Hf5TaFe4 in P4/mmm, (110) surface, 4.4 Å film by DFT (PBEsol) → ⟨dNN⟩ 2.493 Å, film thickness t from the outermost nuclear positions 2.279 Å, shortest nearest-neighbor distance 2.457 Å
orthorhombic Sn1 V5 in Cmmm, #65, (100) slab, t_film = 8.7 Å by r2SCAN meta-GGA → ⟨dNN⟩ 2.562 Å, film thickness t from the outermost nuclear positions 7.034 Å, shortest nearest-neighbor distance 2.504 Å
hexagonal Al1 C2 Mg1 V4 in P-6m2, #187, (11-20) slab, t_film = 4.4 Å by r2SCAN meta-GGA → ⟨dNN⟩ 2.133 Å, film thickness t from the outermost nuclear positions 3.211 Å, shortest nearest-neighbor distance 1.888 Å
Ge2STe in R3m, (11-20) surface, 8.0 Å film by DFT (PBEsol) → ⟨dNN⟩ 2.536 Å, film thickness t from the outermost nuclear positions 6.337 Å, shortest nearest-neighbor distance 2.435 Å
monoclinic Pb3 S4 Sn1 in P21/m, #11, (010) slab, t_film = 4.1 Å by HSE06 hybrid DFT → ⟨dNN⟩ 2.664 Å, film thickness t from the outermost nuclear positions 2.120 Å, shortest nearest-neighbor distance 2.581 Å
tetragonal Ag2 Co1 Cu2 in I4/mmm, #139, (001) slab, t_film = 9.0 Å by r2SCAN meta-GGA → ⟨dNN⟩ 2.588 Å, film thickness t from the outermost nuclear positions 6.861 Å, shortest nearest-neighbor distance 2.513 Å
Ag1 Mg2 Sr1, (001)-oriented slab, approx. thickness 13 Å, Zn instead of the outermost Mg by DFT (PBEsol) → ⟨dNN⟩ 2.841 Å, height difference Δz between the highest and lowest atoms 10.47 Å, distance from a substituent to the closest unsubstituted atom of the slab 2.623 Å
PbZrF6 in Cmme, (110) surface, 15.6 Å film by HSE06 hybrid DFT → ⟨dNN⟩ 2.102 Å, film thickness t from the outermost nuclear positions 15.04 Å, shortest nearest-neighbor distance 1.951 Å
tetragonal Ca9 In4 in I4/m, #87, (101) slab, t_film = 14.7 Å by r2SCAN meta-GGA → ⟨dNN⟩ 3.216 Å, film thickness t from the outermost nuclear positions 13.73 Å, shortest nearest-neighbor distance 3.125 Å
orthorhombic Cr2 Pt8 V1 in Immm, #71, (001) slab, t_film = 11.5 Å by r2SCAN meta-GGA → ⟨dNN⟩ 2.624 Å, film thickness t from the outermost nuclear positions 9.541 Å, shortest nearest-neighbor distance 2.564 Å
hexagonal Au1 Ca6 Sb2 in P-62m, #189, (10-10) slab, t_film = 21.3 Å by r2SCAN meta-GGA → ⟨dNN⟩ 3.156 Å, film thickness t from the outermost nuclear positions 19.71 Å, shortest nearest-neighbor distance 3.045 Å
tetragonal As1 Ga2 Sb1 in I-42d, #122, (110) slab, t_film = 4.2 Å by HSE06 hybrid DFT → ⟨dNN⟩ 2.461 Å, film thickness t from the outermost nuclear positions 2.921 Å, shortest nearest-neighbor distance 2.403 Å